DFT results

crystal; symmetry; system; theory; DOS near EF (about ±0.4 eV) [states/eV per atom]
HfCoSi; P4/nmm; Cu on the Co site, 1 of 8 replaced; LDA; 0.690
Cu6SnO8; Fm-3m; neutral Sn on the Cu site, 30-site supercell; r2SCAN; 0.430
MgZr2Al; I4/mmm; neutral H interstitial, 32-site supercell; v2-sregTM; 0.821
Hf5Ti2C7; C2/m; P on the C site (site 2 of 4), 1 of 21 replaced; r2SCAN; 0.128